Simulation summary

We ran Boltzmann equation in PET-MAD, on a structure that the potential relaxed and DFT didn't on tetragonal CuAlSi2As4 (I-4) (temperature: 300) and found that its share of the lattice thermal conductivity that is tunnelling between modes at 300 K by the Boltzmann equation in a learned potential is 0.55 %, its share of the heat-carrying phonons' scattering that is by four-phonon collisions at 300 K by the Boltzmann equation in a learned potential is 11.9 %, its free path beyond which half of the heat is carried at 300 K by the Boltzmann equation in a learned potential is 292.0 nm, its lattice thermal conductivity along a at 300 K by the Boltzmann equation in a learned potential is 24.10 W/(m K), its lattice thermal conductivity along b at 300 K by the Boltzmann equation in a learned potential is 24.10 W/(m K) and its lattice thermal conductivity along c at 300 K by the Boltzmann equation in a learned potential is 21.52 W/(m K).

We ran r²SCAN on Sr2TiTaO6 (I4/m) and found that its shear modulus is 95 GPa and its Young's modulus is 241 GPa.

We ran r²SCAN on the trigonal MgSi10C10 (10-12) surface (P3m1) (remark: may be polar) and found that its surface energy is 3.35 J/m².

We ran HSE on tetragonal CdZnGe2As4 (I-4) and found that its calculated band gap is 0.71 eV.

We ran r²SCAN on tetragonal LiPdH2 (P4/mmm) and found that its shear modulus is 41 GPa and its Young's modulus is 105 GPa.

We ran r²SCAN+rVV10 on LuAgS2 (I41md) and found that its density is 6.97 g/cm³, its energy above competing phases is 17 meV/atom and its cohesive energy is 4.98 eV/atom.

We ran r²SCAN on tetragonal SnRe2O6 (P4_2/mnm) (non-spin-polarized) and found that its density is 9.59 g/cm³, its cohesive energy is 5.37 eV/atom and its states at Fermi level is 0.188 per eV per atom.

When monoclinic Cd2In4Sn2AsP7 (Cm) is calculated with HSE, the calculated band gap is 0.86 eV.

We ran r²SCAN+rVV10 with independent particles and HSE06's gap on SnNbO4 (Cm) and found that its spread of the onset of absorption between polarisations is 0.29 eV, its electronic permittivity by independent particles is 5.49, its limiting solar efficiency of a film 500 nm thick is 12.3 % and its absorption coefficient at 589 nm is 0.00 per μm.

We ran r²SCAN+rVV10 on the trigonal Ca2PtInGaAs3 (01-14) surface (P-3m1) and found that its work function is 4.45 eV.

When BiAsO3 (Pna21) is calculated with DD-RSH-CAM with spin-orbit coupling, the calculated excess of the least direct gap over the band gap by DD-RSH-CAM is 0.02 eV.

We ran the Boltzmann equation for a metal (on r²SCAN's electron-phonon coupling, with PBEsol's spin-orbit correction) on Ta5W2Mo2B2 (Cmmm) (spin-orbit: if heavy) and found that its phonon-limited resistivity at 300 K in r2SCAN, with any correction for spin-orbit coupling is 9.41 μΩ cm, its phonon-limited resistivity at 300 K along the best direction is 6.91 μΩ cm, its ratio of the highest to the lowest resistivity by direction is 3.50, its mean free path of electrons at 300 K in r2SCAN, with any correction for spin-orbit coupling is 14.9 nm, its Drude lifetime of the electrons at 300 K in r2SCAN, with any correction for spin-orbit coupling is 18.4 fs and its resistivity at 300 K of a square wire 8 nm wide in r2SCAN, with any correction for spin-orbit coupling is 17.3 μΩ cm.

When La2YCu2O4Se2 (I4/mmm) is calculated with r²SCAN, the magnetic moment is 0.00 μB per atom.

We ran r²SCAN+D4 on cubic GaI (gallium monoiodide) (Fm-3m) and found that its volume is 34.7 Å³ per atom.

When Au3InO6 (R-3m) is calculated with HSE, the calculated least direct gap is 3.40 eV.

When cubic Ca3FeSb (Pm-3m) (double counting: fixed, kelvin: 600, wavelength: 633) is calculated with r²SCAN+DMFT at 600 K with no U on the anions and a fixed double counting, the paramagnet's gap in DMFT's optics is 0.0 eV.

We ran r²SCAN on orthorhombic Rh3Zn2Al (Cmmm) and found that its formation energy is -0.72 eV per atom.

We ran r²SCAN+U on KCoMn2O6 (P-1) and found that its largest atomic moment is 2.58 μB, its magnetisation is 0.00 T and its lead of parallel spins over the best other order is -16 meV per magnetic atom.

We ran Boltzmann equation in PET-MAD, on a structure that the potential relaxed and DFT didn't on orthorhombic Tl2Cd3Te4 (Pnma) (temperature: 300) and found that its mean width of the phonons, as a share of their frequency, at 300 K by the Boltzmann equation in a learned potential is 13.28 %.

When tetragonal Ag2CdSnTe4 (I-4) (temperature: 600, carriers: electrons, doping: 19) is calculated with r²SCAN, the polar phonon's effective energy is 17 meV and the longitudinal modulus, as AMSET was given it is 59 GPa.

We ran r²SCAN+D4 on monoclinic TiV6O17 (C2/m) and found that its density is 3.36 g/cm³ and its energy above competing phases is 58 meV/atom.

We ran rev-vdW-DF2 on AlSbTe (Pnma) and found that its volume is 30.8 Å³ per atom.

When orthorhombic AcTaO4 (Cmc2_1) is calculated with r²SCAN, the calculated band gap is 3.76 eV.

We ran a learned potential, harmonic, on a structure that the potential relaxed and DFT didn't on trigonal Si2OS3 (P-31m) and found that its lowest optical phonon at Γ (negative if imaginary) by a learned potential is 58 cm⁻¹, its highest phonon at Γ without the LO shift by a learned potential is 1184 cm⁻¹, its lowest phonon among the waves that double the cell (negative if imaginary) by a learned potential is 22 cm⁻¹, its most imaginary phonon (negative, or 0 if there is none) by a learned potential is 0 cm⁻¹, its top of the phonon spectrum by a learned potential is 1269 cm⁻¹ and its mean phonon frequency by a learned potential is 370 cm⁻¹.

We ran HSE06+D3 on rhombohedral GeSb2I2 (R-3m) and found that its formation energy is -0.12 eV per atom.

We ran r²SCAN on the rhombohedral B6TeO12 (11-20) surface (R-3) and found that its surface energy is 0.25 J/m².

When MgNiO2 (R-3m) (temperature: 300, grain: 20, mass of: Mg, mass: 58.7) is calculated with Boltzmann equation in r²SCAN+U, with Mg's mass set to 58.7, the mean width of the phonons, as a share of their frequency, at 300 K by the Boltzmann equation in r2SCAN+U, with one element's mass changed is 1.66 %, the share of the lattice thermal conductivity that is tunnelling between modes at 300 K by the Boltzmann equation in r2SCAN+U, with one element's mass changed is 0.99 %, the share of the heat-carrying phonons' scattering that is by four-phonon collisions at 300 K by the Boltzmann equation in r2SCAN+U, with one element's mass changed is 5.6 % and the free path beyond which half of the heat is carried at 300 K by the Boltzmann equation in r2SCAN+U, with one element's mass changed is 76.4 nm.

We ran r²SCAN+rVV10 on rhombohedral LiHoSe2 (R-3m) and found that its volume is 22.5 Å³ per atom.

When cubic TaNi2Zn (Fm-3m) is calculated with Meep, on r²SCAN, the wire-grid extinction ratio at 365 nm is 42.2 dB and the wire-grid transmittance at 365 nm is 62 %.

We ran r²SCAN+U on monoclinic NaAgCu2O4 (C2/m) and found that its volume is 11.7 Å³ per atom.

When orthorhombic SOF2 (thionyl fluoride) (Pmn2_1) is calculated with a learned potential, on a structure that the potential relaxed and DFT didn't, the volume by a learned potential, on a structure that it relaxed and DFT didn't is 16.16 Å³ per atom, the formation energy by a learned potential, on a structure that it relaxed and DFT didn't is -1.631 eV per atom and the energy above rivals by a learned potential, on a structure that it relaxed and DFT didn't is 6 meV per atom.

When hexagonal GaSe (gallium selenide) (P-6m2) is calculated with HSE06+D3, the magnetic moment is 0.00 μB per atom.